Simulation summary

Formula, Symmetry, System, Functional, Remark, Result
cubic NiAl, Pm3̄m, "brittle cleavage along a (110) sheet of Al solutes occupying Ni lattice sites, 2.16 Al per nm² or 1 per 4 primitive cells of the plane, neutral cell, cut between atomic planes 2.02 Å apart, with Ni and Al outermost on both sides, with Al on the relaxed surface after cleaving", r2SCAN, -, electron work function (of the face with Al) 4.64 eV
α-SnO, P4/nmm, "N on O's site next to interstitial H, charge 0, C1 but nearly Cs symmetry, local vibrational mode: the 3rd highest of 4, a bend or wag of H across its bond to N", r2SCAN, -, H→D isotope shift of the defect's harmonic vibrational frequency -64.3 cm-1; harmonic frequency ratio r = ω(H)/ω(D) for deuterium substitution of the defect's hydrogen 1.110; isotopic shift in harmonic frequency on replacing the defect's ¹⁴N with ¹⁵N -9.2 cm-1
clean bixbyite In₂O₃(111) surface, -, "Hf atom (bonded to 4 N, and to O of the surface) of intact adsorbed Hf(NMe2)4, surface concentration Γ = 0.56 nm⁻²", r²SCAN+rVV10, -, min. Hf-N bond distance 1.99 Å; longest Hf–N bond length 2.22 Å; adsorbate–surface Hf–O bond length 2.19 Å; z coordinate relative to the highest non-hydrogen atom of the slab without adsorbate 1.7 Å
free-standing fluorite (Fm-3m) CeO₂(111) slab with 6 cation layers, -, "1×2, no adsorbates, 2 Gd_Ce + 1 V_O / 102 Å², dopants in the outermost cation layer", one-shot HSE06 on r²SCAN+rVV10 orbitals and geometries, not checked against measurements; the k-mesh can miss a band edge; 4f levels left out, ionization energy of the surface near the dopants 6.82 eV; ionization energy at the surface far from the dopants 7.13 eV
P–O scission by HF(aq) in PO(OH)₂-OSi(OH)₃ (PSG cluster model), -, "3 additional explicit H₂O, etchant at 1 mol L⁻¹, associative reaction path", ωB97M-V/SMD//B3LYP-D4, this method missed its lab check; the change with temperature is unreliable, per-bond log10 TST rate (rate in s⁻¹) for 1 M etchant at T = 80 °C -5.0
the gas-phase abstraction VOCl3 + SiCl3 → VOCl2 + SiCl4, -, -, CCSD(T)//ωB97X-D3(BJ), the same calculation in ωB97M-V missed its lab check on transition metals' reaction enthalpies, reaction enthalpy ΔHr (298 K) -141.7 kJ/mol
an O vacancy near the interface of SiO2 on Si0.75Ge0.25(110) strained to Si, -, "5.1 Å into the amorphous SiO2 from interface 1, at a site bonded to 2 Si", r2SCAN, one site in one model; one charge is only metastable; the carrier is trapped on other atoms nearby; its rebonding leaves an atom further out short of a bond; the defect moves or rebonds away from this site; the same calculation in HSE06 missed its lab check, (+1/0) charge transition level above the VBM of Si₀.₇₅Ge₀.₂₅ -1.34 eV
an As vacancy near the interface of pseudomorphic Al0.25Ga0.75As on GaAs(001), -, "5.0 Å into the Al0.25Ga0.75As from interface 1, at a site bonded to 1 Al + 3 Ga", HISS, one site in one model; the defect moves or rebonds away from this site; includes a wider rearrangement of the stack; not converged with the cell's size; the same calculation in HSE06 missed its lab check, effective correlation energy U for defect charge q = -2 -0.46 eV